{"formula": "gaseous TaF4(NHMe)", "xc": "PBE0-D3(BJ)", "shortest Ta-F distance (centre to ligand) [Å]": 1.863, "longest Ta-F distance (centre to ligand) [Å]": 1.879, "Ta-N distance (centre to ligand) [Å]": 1.937, "intrinsic atomic orbital charge on the central Ta [e]": 2.11, "Bader charge on the central Ta [e]": 3.12}
{"formula": "gaseous TaF4(NHMe)⁻", "case": "doublet, anion of: tetrafluoro(methylamido)tantalum", "xc": "ωB97X-D3(BJ)", "shortest Ta-F distance (center to ligand) [Å]": 1.930, "longest Ta-F distance (center to ligand) [Å]": 2.004, "Ta-N distance [Å]": 1.984, "smallest F-Ta-F angle [degrees]": 88, "largest F-Ta-F angle [degrees]": 178, "smallest F-Ta-N angle [degrees]": 84}